Simulation summary

When IrAl (space group Pm-3m, #221) (0.2 at.% excess Ir) is calculated with PBEsol + transition-state theory with r2SCAN vibrations (remark: the same calculation in r2SCAN missed its lab check on diffusion in compounds; pairs of vacancies form at almost no cost in this crystal; a lower path may exist), the Arrhenius activation energy of the Al net-transport diffusion coefficient (not the tracer one) at 300 °C is 2.44 eV, the log10 of the mass-transport (non-tracer) diffusion coefficient of Al in cm²/s at 100 °C is -35.9, the log10 of the mass-transport (non-tracer) diffusion coefficient of Al in cm²/s at 300 °C is -24.4, the log10 of the mass-transport (non-tracer) diffusion coefficient of Al in cm²/s at 400 °C is -21.2 and the pre-exponential factor of the net-transport (not tracer) diffusion coefficient of Al is 0.001 cm²/s.